Calculated properties

Formula	Case	Theory	Remark	d(C–H) [Å]	C–C bond length [Å]	Height h above the top non-H atom of the adsorbate-free slab [Å]
amorphous SiO2 with 4.1 OH per nm²	C atom (in C6H15O3Si; bonded to 3 H and C; one of 3 alike) of the adsorbed product of the step O-H* + Si(OEt)4 → O-Si(OEt)3* + EtOH, coverage 0.69 per nm²	r2SCAN+rVV10	one small patch, and a learned potential made the glass; the surface is metastable, as it has a lower form; the product may have lower forms	1.09	1.51	1.5